SrGdZn2Ga2 (P-3m1); HISS; volume 22.9 Å³ per atom
Ag2CuAsSe4 (I-4); GGA-PBEsol; lowest optical phonon at the zone centre (negative if imaginary) 12.35 cm⁻¹
Ga₃Cu₂Ca (P6/mmm, hexagonal); r²SCAN; density 6.294 g/cm³; mean distance to the nearest neighbour 2.629 Å; lattice constant a 5.325 Å; lattice constant c 4.043 Å; mean distance from the Ga site to its 8 nearest neighbours 2.601 Å
VPd2Ag (P4/mmm); r²SCAN; lowest optical phonon at the zone centre (negative if imaginary) 92.10 cm⁻¹
CuZrGe (P-62m, hexagonal); DFT-LDA; density of states within about 0.2 eV of the Fermi level 0.593 states/eV per atom
NaFeI4 (I-4); MACE-MPA-0 (machine-learned potential) (remark: not the ground state; doubtful: it relaxed to a cell whose proportions differ from the given one's by over 8%); formation energy -0.70 eV per atom
In₂Ir₃Zr₂ (R-3m, rhombohedral); PET-OMat-S (machine-learned potential); bulk modulus 140 GPa
La₂SSeH₂ (P-3m1, trigonal); r²SCAN; static dielectric constant 14.7